At the r2SCAN+rVV10 level, RbTlS4 [P1] shows a density of 4.07 g/cm³, an energy above competing phases of 33 meV/atom and a cohesive energy of 3.09 eV/atom. According to r2SCAN+U, CuCdF₄ [I4/mcm, tetragonal] has a density of 5.73 g/cm³ and an energy above competing phases of -9 meV/atom.